Computed values

rutile TiO2 with 1 V for Ti and 1 N for O in 16 formula units, lowest arrangement found, stress-free, space group Cm, the ideal rutile cell's axes a ≤ b by DFT (PBEsol) (remark: the same calculation in PBEsol on the r2SCAN+rVV10 structure missed its lab check) -> electronic contribution to the permittivity along a 7.43, ion-clamped dielectric constant along b 7.43, ε$_{∞}$ along c 8.73